Computed values

| crystal | symmetry | system | theory | remark | result |
|---|---|---|---|---|---|
| orthorhombic Nb₂Sn | Fmmm | - | GGA-PBEsol | doubtful: it relaxed to a cell whose proportions differ from the given one's by over 8% | density of states within about 0.4 eV of the Fermi level 0.549 states/eV per atom |
| cubic BaNbO₆SrTi | F4̄3m | - | r²SCAN | - | electron-phonon coupling constant λ 0.191; electrons' mean free path at 300 K 13.02 nm |
| hexagonal SnTe₄V | P6̄m2 | - | HSE | doubtful: it includes the strain energy of another functional's geometry | formation energy -0.14 eV/atom |
| tetragonal AsMg₂Na₂Sb | P4/nmm | 2/2 superlattice | HSE | - | bulk modulus 33 GPa |
| monoclinic CaCd₃Cl₄F₄ | Pm | - | r2SCAN+D3(BJ) | - | volume 19.2 Å³/atom |
| NbRhPtCu | I-4m2 | - | LDA | - | density of states within about 0.2 eV of the Fermi level 0.413 states/eV per atom; mean Fermi velocity 5.756 10⁵ m/s |
| orthorhombic BrCl₃Si | Pmn2₁ | - | B3LYP | - | calculated smallest direct gap 6.676 eV |
| monoclinic Br₄Cl₂NaRbTe | C2 | - | r²SCAN | doubtful | hole mass (harmonic mean over directions) 4.261 m_e |
| Na2HfSeO6 | R-3 | - | r²SCAN | - | lowest optical phonon at the zone centre (negative if imaginary) 78.87 cm⁻¹ |
| orthorhombic zinc germanium nitride | - | - | r²SCAN | - | static dielectric constant 10.0 |
| ErPdBi | F-43m | - | GGA-PBEsol | - | volume 24.4 Å³/atom |
| Cu2In | Cmcm | - | r²SCAN | - | longest distance from In to its first shell of neighbours 3.427 Å |